Calculated properties

## FeCaF4 (space group C2/c, No. 15)
r2SCAN+U results
mean spins with what they induce (Fe): 4 μB

## CdCs3Br6 (space group Cmc21, No. 36)
r2SCAN+rVV10 results
field gradient Vzz (Cd): 6.75 ×10²¹ V/m²
field gradient's asymmetry (Cd): 0.11

## Cd2CuAgF8 (space group P-1, No. 2)
r2SCAN+U results
field gradient Vzz (Ag): -15.2 ×10²¹ V/m²
field gradient's asymmetry (Ag): 0.37
field gradient Vzz (Cu): -17.8 ×10²¹ V/m²
field gradient's asymmetry (Cu): 0.15
quadrupole coupling size (Cu): 94.5 MHz
highest NQR line (Cu): 47.4 MHz

## Mo2O8P (space group P212121, No. 19)
r2SCAN+U results
magnetisation: 0.077 T
spin polarisation at Fermi level: 100 %

## Pd8La (space group I4/mmm, No. 139)
r2SCAN meta-GGA results
electrons per atom (filled shells, La 5d): 2.1
band centre from the Fermi level (filled shells, La 5d): -2.85 eV
electrons per atom (filled shells, La 4f): 0.3
band centre from the Fermi level (filled shells, La 4f): -2.00 eV
electrons per atom (filled shells, Pd 4d): 9.3
band centre from the Fermi level (filled shells, Pd 4d): -2.31 eV

## GaNi14Mn (space group Amm2, No. 38)
r2SCAN meta-GGA results
nearest neighbours (Ni–Ga): 2.46 Å
nearest neighbours (Ni–Ni): 2.46 Å
nearest neighbours (Mn–Ni): 2.48 Å

## AlTaAu2 (space group P4mm, No. 99)
r2SCAN meta-GGA results
states at Fermi level with spin-orbit coupling: 0.25 per eV per atom

## RbKF6 (space group C2/m)
r2SCAN meta-GGA results
energy above hull: 75 meV/atom
cohesive energy: 2.35 eV/atom
density: 2.52 g/cm³

## Bi2AuRh2 (space group P4/mbm, No. 127)
r2SCAN meta-GGA results
states at Fermi level with spin-orbit coupling: 0.61 per eV per atom

## LaSr3P3 (space group P213, No. 198)
HSE06 hybrid DFT results
theoretical least direct gap: 1.83 eV
theoretical band gap with spin-orbit coupling: 1.81 eV

## Bi2Pt3Se2 (space group I213, No. 199)
r2SCAN meta-GGA results
bulk modulus: 78 GPa

## RhTa2Se6 (space group C2/m, No. 12)
r2SCAN+rVV10 results
plasma frequency: 2.11 eV
rms Fermi velocity: 3.52 ×10⁵ m/s
resistivity times mean free path: 46.1 ×10⁻¹⁶ Ω m²
lowest plasma frequency: 0.69 eV
highest plasma frequency: 3.37 eV
resistivity times mean free path along best axis: 20.6 ×10⁻¹⁶ Ω m²

## AlCuRhSc (space group F-43m, No. 216)
r2SCAN meta-GGA results
mean Bader basin volume (Sc): 9.8 Å³
mean Bader basin volume (Rh): 24.1 Å³
mean Bader basin volume (Cu): 16.3 Å³
mean Bader basin volume (Al): 9.2 Å³

## Al2GaSc2 (space group P4/mbm, No. 127)
r2SCAN meta-GGA results
nearest neighbours (Al–Al): 2.55 Å
nearest neighbours (Ga–Al): 2.58 Å
nearest neighbours (Sc–Al): 2.86 Å

## ScCuTe2 (space group P3m1, No. 156)
r2SCAN+rVV10 results
electrons per atom (filled shells, Te 5p): 4.7
band centre from the valence band top (filled shells, Te 5p): -3.35 eV

## NpInLiBr6 (space group P-31c, No. 163)
r2SCAN+rVV10 results
energy above hull: 107 meV/atom
cohesive energy: 3.46 eV/atom
density: 4.68 g/cm³
formation energy with spin-orbit coupling: -1.446 eV/atom

## SrScOsO6 (space group P312)
r2SCAN meta-GGA results
volume: 14 Å³ per atom

## Ag6BaSe4 (space group P-6m2, No. 187)
r2SCAN meta-GGA results
mean Bader charge (Ag): 0.30 e
mean Bader charge (Ba): 1.40 e
mean Bader charge (Se): -0.80 e

## CoMgSiO4 (space group Pnma, No. 62)
r2SCAN+U results
energy above hull: 0.0 meV/atom
density: 3.98 g/cm³

## angelellite (Fe4O3(AsO4)2) (space group P-1)
r2SCAN+U shifted to the HSE06 gap results
refractive index at long wavelengths: 2.07
electronic permittivity: 4.26
refractive index at 589 nm: 2.15
birefringence at long wavelengths: 0.115
birefringence at 589 nm: 0.135
Abbe number: 17
observed: refractive index = 2.2 (angelellite, at 589 nm)

## NbAgCs2Se4 (space group Fddd, No. 70)
HSE06 hybrid DFT results
theoretical least direct gap: 2.80 eV
theoretical band gap with spin-orbit coupling: 2.65 eV

## Ga2ZnLa5 (space group I4/mcm, No. 140)
r2SCAN meta-GGA results
remark: metallic, and in good metals electrons carry most of the heat
bulk over shear modulus: 2.61
longitudinal sound speed: 3.08 km/s
transverse sound speed: 1.55 km/s
mean sound speed: 1.74 km/s
Debye temperature: 167 K
minimum lattice thermal conductivity: 0.36 W/(m K)

## InPd3Mn2 (space group Cmmm, No. 65)
r2SCAN meta-GGA results
permittivity at 633 nm (ε1): 3.0
permittivity at 633 nm (ε2): 24

## CrZrF6 (space group I4/mmm)
r2SCAN+U results
nearest neighbours (Zr–F): 1.99 Å
nearest neighbours (Cr–F): 2.00 Å